Computed values

With DFT-r2SCAN, we obtain for TiV2 (space group Fd-3m) a lowest optical phonon at the zone centre (negative if imaginary) of -166.8 cm⁻¹. With DFT-r2SCAN, we obtain for D019 Fe3Ga (space group P63/mmc) (+0.8% biaxial strain in the (10-10) plane) a lowest optical phonon at the zone centre (negative if imaginary) of 56.57 cm⁻¹.